When 3C-SiC (F-43m) with O on 3.12% of the Si sites (1.5×10²¹ cm⁻³) (periodic array of neutral dopants, at the undoped r2SCAN lattice, site symmetry mm2, no spin-orbit coupling) is calculated with LAK on r²SCAN geometries (remark: not checked against measurements), the theoretical mean energy of the second-lowest majority-spin impurity band in the gap (above the valence band edge) is 0.60 eV, the theoretical bottom of the second-lowest majority-spin impurity band in the gap (above the valence band edge) is 0.49 eV, the theoretical top of the second-lowest majority-spin impurity band in the gap (above the valence band edge) is 0.77 eV, the filling of the second-lowest majority-spin impurity band in the gap is 100 %, the share on O of the second-lowest majority-spin impurity band in the gap is 23 % and the share on O's neighbors of the second-lowest majority-spin impurity band in the gap is 44 %.
We ran HSE06-D3(BJ) on r²SCAN+rVV10 geometries on a bilayer of GaSe-type Ga2SSe (Se-Ga-Ga-S from the bottom) on ZrS2 in AbC BccB stacking (site letters run upward, cations lowercase and anions uppercase, layers constrained to equal in-plane lattice constants) (remark: not checked against measurements) and found that its electrostatic potential step (vacuum above minus below) is -192.8 mV.
We ran r²SCAN+rVV10 on a free-standing (101) film of 6 cation layers cut from tetragonal (P42/nmc) ZrO2 (indexed on a 3.6 × 3.6 × 5.2 Å cell, bare, doped with 1 Ba for Zr and 1 O vacancy per 45 Å² cell, dopants in the second cation layer) (remark: not checked against measurements; the k-mesh can miss a band edge) and found that its ionisation energy (face near the dopants) is 6.59 eV, its ionisation energy (far face) is 7.16 eV, its electron affinity (face near the dopants) is 2.51 eV, its electron affinity (far face) is 3.07 eV and its theoretical band gap (counting any surface states) is 4.1 eV.
We ran DFT-LDA on HfO₂ (polar orthorhombic Pca2₁) doped with Li on 6.25% of the cation sublattice and charge-balanced by vacancies on 4.69% of O sites (relaxed lattice parameters and positions (zero stress), one Hf₃₀Li₂O₆₁ SQS, no configurational averaging) and found that its mean static permittivity (at fixed strain) is 23.6, its static permittivity along the long axis a (at fixed strain) is 19.1, its static permittivity along b (at fixed strain) is 23.5 and its static permittivity along the polar axis c (at fixed strain) is 28.3.